crystal & system & functional & remark & fractional change in the c lattice constant if the supercell were relaxed [%] & fractional change in lattice spacing normal to c if the supercell were relaxed [%] & dopant lattice expansion coefficient β = (Δa/a)/N [Å3] & computed energy gap change attributable purely to doping-induced lattice strain [eV] \\
\hline
SnO2 (P42/mnm) with Se on 2.08% of the O sites (1.1×10²¹ cm⁻³) & periodic array of neutral dopants, at the undoped r2SCAN lattice, site symmetry m & r²SCAN & not checked against measurements; another form is close in energy, and other methods may prefer it & 0.424 & 0.756 & 5.62 & -0.216 \\
P-4m2 Si$_3$Ge doped with 1.5×10²¹ cm⁻³ Sn (4.17% of the Si sites) & ordered alloy, periodic array of neutral dopants, site beside 2 Si and 2 Ge, at the undoped r2SCAN lattice, site symmetry mm2 & r²SCAN & not checked against measurements; another form is close in energy, and other methods may prefer it & 0.615 & 0.613 & 4.07 & 0.041 \\
P42/mnm SnO$_2$ containing 8.6×10²⁰ Cl atoms/cm³ in place of 1.56% of the O atoms & periodic array of neutral dopants, at the undoped r2SCAN lattice, site symmetry mm2 & r²SCAN & not checked against measurements; another form is close in energy, and other methods may prefer it & 0.480 & 0.583 & 6.37 & -0.188 \\
crystalline Si$_3$Ge (P-4m2) with 3.8×10²⁰ cm⁻³ of In impurities at 1.04% Si-site occupancy & ordered alloy, periodic array of neutral dopants, site beside 2 Si and 2 Ge, at the undoped r2SCAN lattice, site symmetry mm2 & r²SCAN & not checked against measurements; another form is close in energy, and other methods may prefer it & 0.183 & 0.135 & 4.00 & 0.008 \\